DFT results

(110) MnCs2Cl6 surface (Fm-3m, #225), 3.6 Å film by hybrid DFT (HSE06) => theoretical energy band gap 2.50 eV
(110) RuNbTa2 surface (Fm-3m, #225), 11.3 Å film by HISS+SOC => theoretical energy band gap 0.00 eV
L12 Ir3Ta (Pm-3m, #221) by MS-PBEl => theoretical energy band gap 0.00 eV
CaLaNi4Ge2 (P-6m2) by hybrid DFT (HSE06) => theoretical energy band gap 0.00 eV
Mg2YIn3 (Cmmm), (100) surface, 4.5 Å film by hybrid DFT (HSE06) => theoretical energy band gap 0.00 eV
Mg2Pd (I4/mcm) by hybrid DFT (HSE06) => theoretical energy band gap 0.00 eV
Na2TiF6 (sodium hexafluorotitanate) (P-31m, #162) by hybrid DFT (HSE06) => theoretical energy band gap 7.19 eV
InI2 (indium diiodide), (001)-oriented slab, about 11 Å thick, with Br for the outermost I by DFT-LDA => theoretical energy band gap 1.80 eV
(001) Mo5W6Nb surface (Immm, #71), 13.4 Å film by r2SCAN+SOC => theoretical energy band gap 0.00 eV
W2Nb5 (I4/mmm, #139) by hybrid DFT (HSE06) => theoretical energy band gap 0.00 eV
RhClI2 (C2/m, #12) by HSE12s => theoretical energy band gap 2.10 eV
Nb (niobium) (P63/mmc, #194), (10-10)-oriented surface, 14.1 Å film by vdW-DF3-opt1 => theoretical energy band gap 0.00 eV; vs observed: bulk Nb (phase not stated): band gap 0 eV (a metal, no gap)